DFT results

| Formula | Symmetry | Case | Functional | Result |
|---|---|---|---|---|
| Ir3Cu5 | R-3m | - | r2SCAN meta-GGA | E$_{form}$ 0.1 eV/atom |
| FeNi$_3$Ge$_4$ | Pm | double counting: fixed, bands: r2scan, kelvin: 600 | r2SCAN+DMFT at 600 K with a fixed double counting, paramagnetic | gap in the paramagnetic DMFT spectral function 0.0 eV; largest screened local moment along one axis from paramagnetic DMFT 0.76 Bohr magnetons; largest unscreened (instantaneous) local moment along one axis within DMFT 1.84 Bohr magnetons |